| Crystal | Symmetry | Functional | Remark | E_form [eV/atom] |
|---|---|---|---|---|
| AuCu₃O₂ | P2 | hybrid DFT (HSE06) | - | -0.34 |
| YSc2In2N5 | Imm2 | PET-OMat-S (machine-learned potential) | - | -1.01 |
| ThCdNAs | R3̄m | TM | doubtful: it includes the strain energy of another functional's geometry | -1.07 |
| Ta₃Ir₆CuAu₂ | Immm | optB88-vdW | doubtful: it includes the strain energy of another functional's geometry | -0.36 |
| CdHgZn₂S₄ | I4̄ | PET-OMAD-S (machine-learned potential) | - | -0.61 |
| ZrSn₂S₅Se | P3m1 | HSE06+D3(BJ) | - | -1.00 |
| NaIn2SbTe2 | I-4m2 | hybrid DFT (HSE06) | - | -0.54 |
| CsInCdBr6 | P312 | mBEEF | - | -1.31 |
| Ti2WC2Si | P63mc | rSCAN | - | -0.70 |
| Zr₂VCr | R3̄m | DFT (r2SCAN) | doubtful | 0.08 |
| LaPd2Al | P63/mmc | mBEEF | - | -1.00 |
| MgSn₂As₂ | Cmc2₁ | DFT-LDA | doubtful: it includes the strain energy of another functional's geometry | -0.13 |
| Ag₂InAlO₂Se₂ | P1 | hybrid DFT (HSE06) | - | -1.00 |
| RbKAgRhH₆ | P3m1 | DFT (PBEsol) | - | -0.28 |
| HfGeO4 | P-421m | BLYP | - | -2.56 |
| Pd3TeSe5 | R3 | r2SCAN+D3(BJ) | - | -0.32 |
| Pb₃Ge₃Si₂ | Pmm2 | DFT (PBEsol) | - | 0.30 |
| Cs2Sr2BiAs | P4mm | PET-OMAD-S (machine-learned potential) | - | -0.77 |
| Ba₂Ca₂P₂O | I4/mmm | WC | - | -1.87 |
| Tl₄GeBi₂S | I4̄2m | r2SCAN+D3(BJ)-ATM | - | 0.15 |
| Ga₅P₄As | R3m | hybrid DFT (HSE06) | doubtful: it includes the strain energy of another functional's geometry | -0.50 |
| Rb₂NbSeBr₃F₂ | Fmm2 | hybrid DFT (HSE06) | - | -1.99 |
| PbGe₂SeTe₂ | P3m1 | vdW-DF2 | - | -0.30 |
| YScZn₂ | P4/mmm | hybrid DFT (HSE06) | - | -0.39 |